Simulation summary

| Crystal | Space group | Functional | Result |
|---|---|---|---|
| Hf2V2C3 | C2/m | r2SCAN | V–C nearest-neighbor distance 2.02 angstrom; Hf–C nearest-neighbor distance 2.25 angstrom |
| La5RuTe2 | Pbam, No. 55 | r2SCAN+rVV10 | La–Ru nearest-neighbor distance 2.66 angstrom; La–Te nearest-neighbor distance 3.32 angstrom |
| K2AgCl3F | Immm, No. 71 | r2SCAN+rVV10 | Ag–F nearest-neighbor distance 2.17 angstrom; Ag–Cl nearest-neighbor distance 2.44 angstrom; K–Cl nearest-neighbor distance 3.10 angstrom |
| γ-Na2UF6 | - | r2SCAN+U | U–F nearest-neighbor distance 2.21 angstrom; Na–F nearest-neighbor distance 2.38 angstrom |
| TaFeB | P-62m, No. 189 | r2SCAN | Fe–B nearest-neighbor distance 2.15 angstrom; Ta–B nearest-neighbor distance 2.41 angstrom |
| SmGa | Cmcm, No. 63 | r2SCAN | Ga–Ga nearest-neighbor distance 2.61 angstrom; Sm–Ga nearest-neighbor distance 3.12 angstrom |
| Tl3AlCr2Se6 | C2/m, No. 12 | r2SCAN | Al–Se nearest-neighbor distance 2.57 angstrom; Cr–Se nearest-neighbor distance 2.58 angstrom; Tl–Se nearest-neighbor distance 3.28 angstrom |
| Mg2SnBi | P4/mmm, No. 123 | r2SCAN+rVV10 | Mg–Bi nearest-neighbor distance 3.21 angstrom; Mg–Sn nearest-neighbor distance 3.21 angstrom |
| Fe4(OH)12·H2O | P1, No. 1 | r2SCAN+U | O–H nearest-neighbor distance 0.96 angstrom; Fe–O nearest-neighbor distance 2.00 angstrom |
| ScPd4CuGa2 | P4/mmm, No. 123 | r2SCAN | Pd–Cu nearest-neighbor distance 2.64 angstrom; Pd–Ga nearest-neighbor distance 2.64 angstrom; Sc–Pd nearest-neighbor distance 2.72 angstrom |
| TlCu(SO4)2 | P-3 | r2SCAN+U | S–O nearest-neighbor distance 1.46 angstrom; Cu–O nearest-neighbor distance 1.98 angstrom; Tl–O nearest-neighbor distance 2.94 angstrom |
| Sr2Au6Si | Fm-3m, No. 225 | r2SCAN | Au–Si nearest-neighbor distance 2.51 angstrom; Sr–Au nearest-neighbor distance 3.26 angstrom |
| Ni5Cu2Ga2 | C2/m | r2SCAN | Ni–Ga nearest-neighbor distance 2.41 angstrom; Ni–Cu nearest-neighbor distance 2.45 angstrom; Ni–Ni nearest-neighbor distance 2.49 angstrom |
| ScMn6Ge6 | Immm, No. 71 | r2SCAN | Mn–Ge nearest-neighbor distance 2.49 angstrom; Ge–Ge nearest-neighbor distance 2.60 angstrom; Sc–Ge nearest-neighbor distance 2.75 angstrom |
| AlCrW2O8 | P2/c | r2SCAN+U | W–O nearest-neighbor distance 1.86 angstrom; Al–O nearest-neighbor distance 1.88 angstrom; Cr–O nearest-neighbor distance 1.96 angstrom |
| Rb2AgF6 | C2/m, No. 12 | r2SCAN | Ag–F nearest-neighbor distance 1.93 angstrom; Rb–F nearest-neighbor distance 2.89 angstrom |
| La2Y3Rh2 | C2/m | r2SCAN | Y–Rh nearest-neighbor distance 2.81 angstrom; La–Rh nearest-neighbor distance 2.82 angstrom |
| Pd5AlSb | P4/mmm, No. 123 | r2SCAN | Pd–Sb nearest-neighbor distance 2.66 angstrom; Pd–Al nearest-neighbor distance 2.72 angstrom; Pd–Pd nearest-neighbor distance 2.72 angstrom |
| Hf3Al2N | P4132, No. 213 | r2SCAN | Hf–N nearest-neighbor distance 2.28 angstrom; Al–Al nearest-neighbor distance 2.69 angstrom |
| KUVO6 | P21/c | r2SCAN | V–O nearest-neighbor distance 1.61 angstrom; U–O nearest-neighbor distance 1.80 angstrom; K–O nearest-neighbor distance 2.77 angstrom |
| Ta5Si3N | P63/mcm, No. 193 | r2SCAN | Ta–N nearest-neighbor distance 2.21 angstrom; Ta–Si nearest-neighbor distance 2.62 angstrom |
| SbOF | Pbca | r2SCAN+rVV10 | Sb–F nearest-neighbor distance 1.97 angstrom; Sb–O nearest-neighbor distance 2.00 angstrom |
| KBiMgF6 | P-31c, No. 163 | r2SCAN | Mg–F nearest-neighbor distance 2.00 angstrom; Bi–F nearest-neighbor distance 2.27 angstrom; K–F nearest-neighbor distance 2.67 angstrom |
| Ni2W(CN)8 | I4/mcm, No. 140 | r2SCAN | C–N nearest-neighbor distance 1.16 angstrom; Ni–N nearest-neighbor distance 1.82 angstrom; W–C nearest-neighbor distance 2.14 angstrom |
| Rb4GeSiTe6 | P1, No. 1 | r2SCAN+rVV10 | Si–Te nearest-neighbor distance 2.46 angstrom; Ge–Te nearest-neighbor distance 2.53 angstrom; Rb–Te nearest-neighbor distance 3.61 angstrom |
| Sr3PdAl3Si2 | P-62m, No. 189 | r2SCAN | Al–Si nearest-neighbor distance 2.82 angstrom; Pd–Al nearest-neighbor distance 2.83 angstrom; Sr–Pd nearest-neighbor distance 3.03 angstrom |
| K3PmDy2Se6 | C2/m, No. 12 | r2SCAN+rVV10 | Dy–Se nearest-neighbor distance 2.88 angstrom; Pm–Se nearest-neighbor distance 2.94 angstrom; K–Se nearest-neighbor distance 3.24 angstrom |
| BaZn6Ga12 | R-3m, No. 166 | r2SCAN | Ga–Ga nearest-neighbor distance 2.51 angstrom; Zn–Ga nearest-neighbor distance 2.52 angstrom; Ba–Ga nearest-neighbor distance 3.42 angstrom |
| TmBi2O4Cl | P4/mmm, No. 123 | r2SCAN | Bi–O nearest-neighbor distance 2.22 angstrom; Tm–O nearest-neighbor distance 2.34 angstrom; Bi–Cl nearest-neighbor distance 3.37 angstrom |
| Cs5InCl6 | C2/m, No. 12 | r2SCAN+rVV10 | In–Cl nearest-neighbor distance 3.26 angstrom; Cs–Cl nearest-neighbor distance 3.41 angstrom |
| RbLiHg2Br6 | P1, No. 1 | r2SCAN+rVV10 | Li–Br nearest-neighbor distance 2.56 angstrom; Hg–Br nearest-neighbor distance 2.58 angstrom; Rb–Br nearest-neighbor distance 3.38 angstrom |
| K3Na3FeCl8 | C2/m | r2SCAN+U+rVV10 | Fe–Cl nearest-neighbor distance 2.52 angstrom; Na–Cl nearest-neighbor distance 2.79 angstrom; K–Cl nearest-neighbor distance 3.05 angstrom |